DFT results

HSE06 ΔSCF on r2SCAN+rVV10 geometries gives a surface Al atom (bonded to 3 O, and to I of the adsorbate; 0.4 Å above the adsorbate-free surface's top heavy atom; one of 3 alike) beside reacted HfI4 (split into HfI3 (on Al and O) and I (on Al)) on bare (0001) surface of α-Al2O3 (0.73 nm⁻² coverage) (remark: its lab check passed, but had no case like this; its calibration, in a metal, may not carry over; other products may be lower) a core-level Al 2p3/2 binding energy (from the vacuum level of the adsorbate-free surface, calibrated to one measured line) of 79.00 eV.